TaSnS4 (space group P2/m); PBE+D3(BJ); mean atomic volume: 21.3 Å^3/atom
GeSb2Se4, sheet, -1% uniaxial strain in its plane, at right angles to a shortest lattice vector; DFT-LDA; energy relative to the unstrained structure: 0.589 meV per atom; uniaxial membrane stress (negative in compression): -1.024 N/m
Ga4SbAs2P (space group P-42m), +3% biaxial strain in the (001) plane; PET-OMAD-S (machine-learned potential); mean atomic volume: 24.0 Å^3/atom
Heusler AuCuZn2 (space group Fm-3m), +1% uniaxial strain along [111]; PBEsol+D3(BJ); D(E) averaged from about 0.2 eV below to about 0.2 eV above E_F: 0.246 states/eV per atom; average Fermi velocity: 13.55 10⁵ m/s
Sn5Ge11 (space group Pm), +1.6% biaxial strain in the (001) plane; PET-OMat-S (machine-learned potential); mean atomic volume: 28.5 Å^3/atom
tantalum dioxide (TaO2) (space group Pa-3); revPBE (remark: doubtful: it includes the strain energy of another functional's geometry); heat of formation: -2.12 eV per atom
lithium indium oxide (LiInO2) (space group I4_1/amd), +1% uniaxial strain along [001]; PET-OMAD-S (machine-learned potential); wavenumber of the lowest-lying optical phonon at the Brillouin zone centre (negative if imaginary): 136.2 cm⁻¹
NiAg (space group R-3m); DFT (PBEsol); average Fermi velocity: 3.055 10⁵ m/s; maximum local spin moment: 0.354 μ_B